First-principles data

| crystal | space group | theory | bulk modulus [GPa] |
|---|---|---|---|
| Ti2RuCoSi2 | Pmn21 | GGA-PBEsol | 201 |
| Pt2NiCu3 | C2/m | GGA-PBEsol | 220 |
| Hf3ZrN | Pm-3m | r²SCAN | 148 |
| Ru2Co4NiPtAl8 | I4/mmm | r²SCAN | 200 |
| Mg4SiGeO8 | P3m1 | PBEsol0 | 126 |
| NbSe2H | R3m | r2SCAN+D3(BJ) | 54 |
| MgY2CrB | P4/mmm | MACE-MPA-0 (machine-learned potential) | 58 |
| Ca3Ni7Ge2 | R-3m | GGA-PBEsol | 109 |
| Ag3Zn3In | P63/m | GGA-PBEsol | 100 |
| Ba2AuCu | Fm-3m | GGA-PBEsol | 35 |
| ordered Hg0.5Zn0.5S | I-42d | GGA-PBEsol | 69 |
| ZrTi3Ni4Ge4 | P-43m | PBE0 | 162 |